Computed values

ReGaSi (P4/nmm) / HSE06+SOC / undoped Seebeck coefficient with scattering by density of states (300 K): 781 μV/K / undoped Seebeck coefficient with scattering by density of states (600 K): 394 μV/K / undoped Seebeck coefficient with scattering by density of states (900 K): 274 μV/K
TaAs (I4₁md, #109), n-type conduction / r²SCAN+SOC (remark: The undoped crystal's own electrons and holes change the coefficient by 10 μV/K or more up to 10²⁰ per cm³ at 300 K, up to 10²⁰ at 600 K and up to 10²¹ at 900 K, and the second set's often at heavier doping and lower temperature too. Those values, of which some even have their sign reversed, hang on the overlap, and on giving electrons and holes the same relaxation time. r2SCAN can close a real gap. HSE06 gives these bands no gap) / Seebeck coefficient at 600 K (doping 1e+18 per cm³): -17 μV/K / Seebeck coefficient at 600 K (doping 1e+19 per cm³): -22 μV/K / Seebeck coefficient at 600 K (doping 1e+20 per cm³): -67 μV/K / Seebeck coefficient at 600 K (doping 1e+21 per cm³): -107 μV/K
MnSn₂(BO₃)₂ (C2/m, #12), 300 K / r²SCAN+U+rVV10 / median free path (heat carriers): 25 nm / median speed (heat carriers): 2.0 km/s / median lifetime (heat carriers): 12 ps
Ba3SrBiO6 (R-3) / r2SCAN / highest phonon frequency: 520 cm-1 / mean phonon frequency: 212 cm-1 / Debye temperature of the mean phonon frequency: 406 K / widest phonon gap: 20 cm-1 / zero point energy: 39.4 meV/atom / isochoric specific heat at 298 K: 0.306 J/(g K)